Calculated properties

| Compound | Space group | Method | Remark | Energy of mixing from Li3PO4 and Li3PS4 in the I-42m structure [meV/atom] |
|---|---|---|---|---|
| Li3PS3O | Cm | HSE06 | doubtful: it includes the strain energy of another functional's geometry | 40.60 |